According to HSE06-D3(BJ)//r²SCAN+rVV10 with a CCSD(T) cluster correction, the etch step (*O)3Si(CH3) + Cl(g) → (*O)3Si(CH2•) + HCl(g) (Cl• taking H) on low-cristobalite SiO2(101) carrying 4.9 single silanol (≡Si–OH) sites per nm² (1.63 nm² cell) (remark: this method missed its lab check on barriers; semilocal DFT tends to lower or remove radicals' barriers; the product is barely a minimum) has a reverse barrier from the adsorbed products of 0.15 eV.